DFT results

Q: What does r²SCAN give for Al3 As7 Ga4 (No. 8) (ordered Cm structure with 48% unlike-atom pairs)?
A: The effective mass of electrons is 0.09 m_0.

Task: estimate the PBE+rVV10L result for Mo2 S2 Se1 Te1 (No. 156) ((0001)-plane biaxial strain: -0.5%).
Answer: effective mass of electrons 0.65 m_0

Q: What does PBEsol give for Mg1 O6 Zn5 (No. 146) ((10-10)-plane biaxial strain: +1.5%)?
A: The effective mass of electrons is 0.18 m_0.

Q: What does PBE give for Ga7P4As2Sb (Cm) (remark: doubtful)?
A: The effective mass of electrons is 0.07 m_0.